Computed values

When gaseous MgCl(OtBu) is calculated with PBE0-D3(BJ), the central-atom-to-ligand Mg-Cl distance is 2.176 Å, the central-atom-to-ligand Mg-O distance is 1.751 Å, the IAO partial charge of the central Mg atom is 1.68 e and the net Bader charge on the Mg center is 1.73 e. We ran PBE0-D3(BJ) on gaseous MgClBr and found that its central-atom-to-ligand Mg-Cl distance is 2.169 Å, its central-atom-to-ligand Mg-Br distance is 2.312 Å, its IAO partial charge of the central Mg atom is 1.57 e and its net Bader charge on the Mg center is 1.68 e.